DFT results

the gas-phase reaction SiH2(AsH3) → SiH2 + AsH3 was studied in PBE0-D3(BJ) (remark: not checked against measurements; a species has a lower, rearranged form), where its bond dissociation energy at 298 K (as an enthalpy) equals 99.7 kJ/mol and its reaction entropy change at 298 K, 1 bar equals 132 J/(mol K).